{"compound": "Sc4Zn3Sn", "space_group": "R-3m", "method": "r2SCAN", "volume [Å³ per atom]": 19}
{"compound": "C15H13N3OS2", "space_group": "P-1", "method": "r2SCAN+rVV10", "C 2p orbital occupancy per atom": 2.7, "band center ε_2p − E_VBM of occupied C states [eV]": -5.00, "H 1s orbital occupancy per atom": 0.7, "band center ε_1s − E_VBM of occupied H states [eV]": -5.73, "O 2p orbital occupancy per atom": 4.6, "band center ε_2p − E_VBM of occupied O states [eV]": -3.49}